Computed values

rev-vdW-DF2 run on TiSTe (P3m1), +3.6% biaxial strain in (0001), no Poisson relaxation finished: D(E) averaged from about 0.2 eV below to about 0.2 eV above EF = 0.513 states/eV per atom, E_strain = 19.75 meV/atom, average in-plane normal stress (+ tensile, − compressive) = 3.893 GPa
LDA run on YCoC (P42/mmc) finished: D(E) averaged from about 0.2 eV below to about 0.2 eV above EF = 0.781 states/eV per atom, spin polarization P close to the Fermi level = -17.55 %, maximum spin magnetic moment on a single atom = 0.173 μB
r2SCAN run on β-Ti3Au finished: D(E) averaged from about 0.2 eV below to about 0.2 eV above EF = 0.897 states/eV per atom
r²SCAN-L run on HfTa2SiC4 (R3m) (remark: doubtful: the average over energy may be far from the value at the Fermi level itself, and can even change the other way) finished: D(E) averaged from about 0.2 eV below to about 0.2 eV above EF = 0.177 states/eV per atom
PBEsol run on Mn7Os (I4/mmm) finished: D(E) averaged from about 0.2 eV below to about 0.2 eV above EF = 1.292 states/eV per atom, spin polarization P close to the Fermi level = -2.07 %, maximum spin magnetic moment on a single atom = 1.791 μB
PBEsol run on FeIn2 (Fddd) (remark: not the ground state) finished: D(E) averaged from about 0.2 eV below to about 0.2 eV above EF = 0.903 states/eV per atom, spin polarization P close to the Fermi level = -53.20 %, maximum spin magnetic moment on a single atom = 2.112 μB
r²SCAN-L run on Cr5Ga2C3 (R-3m) finished: D(E) averaged from about 0.2 eV below to about 0.2 eV above EF = 1.030 states/eV per atom
r2SCAN run on HoCo3B2 (P6/mmm) (remark: doubtful) finished: D(E) averaged from about 0.2 eV below to about 0.2 eV above EF = 0.968 states/eV per atom, spin polarization P close to the Fermi level = -66.35 %
r2SCAN run on Y3Pt2AuIn3 (P-62m) finished: D(E) averaged from about 0.2 eV below to about 0.2 eV above EF = 0.485 states/eV per atom
HSEsol run on SrHg2InBi (C2/m) (remark: doubtful) finished: D(E) averaged from about 0.2 eV below to about 0.2 eV above EF = 0.129 states/eV per atom
r2SCAN run on WTi2Al3 (Amm2), uniaxial [001] strain of -2.4% finished: D(E) averaged from about 0.2 eV below to about 0.2 eV above EF = 0.638 states/eV per atom, E_strain = 3.219 meV/atom, longitudinal stress in uniaxial tension (+) or compression (−) = -2.509 GPa
HSE03 run on TaSiGe (P3112), uniaxial [0001] strain of -1.6% finished: D(E) averaged from about 0.2 eV below to about 0.2 eV above EF = 0.292 states/eV per atom, E_strain = 5.611 meV/atom, longitudinal stress in uniaxial tension (+) or compression (−) = -7.612 GPa
PBEsol run on NiAl2Cu5 (Pmmm) finished: D(E) averaged from about 0.2 eV below to about 0.2 eV above EF = 0.377 states/eV per atom
r2SCAN run on Ti3Fe2Pd (P4/mmm) finished: D(E) averaged from about 0.2 eV below to about 0.2 eV above EF = 0.560 states/eV per atom
SG4 run on La2AgSi (Fm-3m) finished: D(E) averaged from about 0.2 eV below to about 0.2 eV above EF = 0.922 states/eV per atom, Fermi-surface average of vF = 2.543 10⁵ m/s, VRH Poisson's ratio = 0.349, polycrystalline P-wave velocity = 3.710 km s⁻¹, transverse acoustic velocity vT in polycrystalline form = 1.789 km s⁻¹, Debye temperature from elastic wave velocities = 203.9 K
rMS-RPBEl run on Ti5Ga3 (Cmmm) finished: D(E) averaged from about 0.2 eV below to about 0.2 eV above EF = 0.886 states/eV per atom
TPSS run on MgCu2WN4 (I-42m) finished: D(E) averaged from about 0.2 eV below to about 0.2 eV above EF = 0.649 states/eV per atom
r2SCAN run on TaTi6 (I4/mmm) finished: D(E) averaged from about 0.2 eV below to about 0.2 eV above EF = 1.943 states/eV per atom
r²SCAN+SOC run on MgLa2Zn3 (P4/mmm), under +1.5% shear between [110] and [001] finished: D(E) averaged from about 0.2 eV below to about 0.2 eV above EF = 0.765 states/eV per atom, E_strain = 0.487 meV/atom, stress in shear = 0.453 GPa
HSE03 run on Al2GaP2As (I4mm), biaxial ε∥ = +1%, (110) plane finished: D(E) averaged from about 0.2 eV below to about 0.2 eV above EF = 0.349 states/eV per atom
r2SCAN run on Co2NiAg3 (P3m1), biaxial ε∥ = +1%, (0001) plane finished: D(E) averaged from about 0.2 eV below to about 0.2 eV above EF = 0.729 states/eV per atom, spin polarization P close to the Fermi level = -61.47 %, maximum spin magnetic moment on a single atom = 2.028 μB
r2SCAN run on platinum (R-3m), biaxial ε∥ = -1%, (0001) plane finished: D(E) averaged from about 0.2 eV below to about 0.2 eV above EF = 1.547 states/eV per atom, Fermi-surface average of vF = 4.210 10⁵ m/s, E_strain = 3.807 meV/atom, average in-plane normal stress (+ tensile, − compressive) = -4.571 GPa
r²SCAN+D3(BJ) run on Ag2S3 (R-3m), 5 GPa finished: D(E) averaged from about 0.2 eV below to about 0.2 eV above EF = 0.402 states/eV per atom
LDA run on LiFeSe2 (I-42d) (remark: not the ground state) finished: D(E) averaged from about 0.2 eV below to about 0.2 eV above EF = 0.831 states/eV per atom, spin polarization P close to the Fermi level = -10.70 %, maximum spin magnetic moment on a single atom = 0.773 μB
PBEsol run on CoPdAs (F-43m) finished: D(E) averaged from about 0.2 eV below to about 0.2 eV above EF = 0.821 states/eV per atom, Fermi-surface average of vF = 3.112 10⁵ m/s, Voigt–Reuss–Hill shear modulus = 19.78 GPa, Hill-averaged Young's modulus = 57.23 GPa, total energy with respect to the P4/nmm structure = 236.8 meV/atom, VRH Poisson's ratio = 0.446
AM05 run on Ta8In (I4/mmm) finished: D(E) averaged from about 0.2 eV below to about 0.2 eV above EF = 1.040 states/eV per atom
LDA run on Y2FeC (Immm), +1% biaxial strain in the (001) plane finished: D(E) averaged from about 0.2 eV below to about 0.2 eV above EF = 0.894 states/eV per atom, Fermi-surface average of vF = 2.752 10⁵ m/s, spin polarization P close to the Fermi level = 7.14 %, maximum spin magnetic moment on a single atom = 0.645 μB
r2SCAN run on B5N3As2 (Cm), biaxial ε∥ = -2%, (001) plane finished: D(E) averaged from about 0.2 eV below to about 0.2 eV above EF = 0.029 states/eV per atom, E_strain = 12.26 meV/atom, average in-plane normal stress (+ tensile, − compressive) = -11.05 GPa
MS-PBEl run on cobalt monogermanide (P63/mmc), initial structure: wurtzite finished: D(E) averaged from about 0.2 eV below to about 0.2 eV above EF = 0.882 states/eV per atom, Fermi-surface average of vF = 3.403 10⁵ m/s
v2-sregTM run on IrCu2Al4 (Cmmm), 4.5 GPa finished: D(E) averaged from about 0.2 eV below to about 0.2 eV above EF = 0.241 states/eV per atom
HSEsol run on YCu2Sn2 (P4/nmm) finished: D(E) averaged from about 0.2 eV below to about 0.2 eV above EF = 0.250 states/eV per atom
OFR2 run on PbNiBiF (P4/nmm) finished: D(E) averaged from about 0.2 eV below to about 0.2 eV above EF = 0.640 states/eV per atom